First-principles data

PdCu2 (space group C2/m), -1.2% uniaxial strain along [100]
functional: r²SCAN+D3(BJ)-ATM
volume per atom: 13 A^3/atom

Al4NP2As (space group Pmm2)
functional: LDA
volume per atom: 17 A^3/atom

Cr2In (space group I4/mmm)
functional: GGA-PBEsol
volume per atom: 14 A^3/atom

VTa2NbC4 (space group P4/mmm)
functional: SevenNet-l3i5 (machine-learned potential)
volume per atom: 11 A^3/atom

CaPtN (space group P4/mmm)
functional: rev-vdW-DF2
volume per atom: 16 A^3/atom

ordered K1.5Na0.5Te (space group P-4m2)
functional: HSE
volume per atom: 43 A^3/atom

Ge3As4 (space group P-43m)
functional: r²SCAN
volume per atom: 23 A^3/atom

Cd2HfO4 (space group C2/m), biaxially strained by +0.75% in the (001) plane
functional: LDA
volume per atom: 13 A^3/atom

HfMo3S5Te3 (space group P3m1)
functional: r²SCAN+D3(BJ)
volume per atom: 21 A^3/atom

YZrP2 (space group R-3m)
functional: PET-MAD-S 1.6 (machine-learned potential)
volume per atom: 21 A^3/atom

Pt2Pd2Mg (space group Immm)
functional: HSE12
volume per atom: 15 A^3/atom

ordered CdS0.25Se0.25Te0.5 (space group P3m1)
functional: PBEsol+D3(BJ)
volume per atom: 29 A^3/atom